DFT results

Within r2SCAN+rVV10, a (0001)-oriented HgGa2S2 surface [R-3m] is found to have a surface energy γ of 0.16 J m⁻².